Simulation summary

Nitrogen at the carbon position (site 2 of 4) in SnSi5C6 (#146) (site fraction 1/24) was studied in r2SCAN, where its substitution energy equals 0.89 eV.
Within r2SCAN, Ta substituting for Hf in Hf2ZrIr9 (P4/mmm) (1 in 4) is found to have a density of states within about 0.4 eV of the Fermi level of 0.638 states/eV per atom.
Within HSE06, the (001) facet of La2AsSe (#141) (film thickness 12.1 Å) is found to have a density of states within about 0.2 eV of the Fermi level of 0.318 states/eV per atom.
Mg5AgIn4 (#123) was studied in r2SCAN (remark: doubtful), where its density of states within about 0.4 eV of the Fermi level equals 0.317 states/eV per atom.
Tin at the calcium position in powellite (CaMoO4) (site fraction 1/4) was studied in r2SCAN, where its substitution energy equals 5.54 eV.
Within r2SCAN, YFe4Sn6 (#121) is found to have a volume of 20.5 Å³ per atom.
Within rVV10, a neutral copper vacancy defect in CuAuF5 (#15) (28 atoms per supercell, pure elements as reference) is found to have a formation energy of 4.20 eV.
Within r2SCAN, neutral interstitial tin in CdSnSe2 (#2) (24 atoms/cell) is found to have a largest shift of a host atom of 0.619 Å.